| Crystal | Space group | Method | Result |
|---|---|---|---|
| InNO4 | Pcca | HSE06 hybrid DFT | theoretical least direct gap 3.29 eV |
| Bi2Ge3O9 | P63/m | r2SCAN meta-GGA | formation energy -1.7 eV per atom |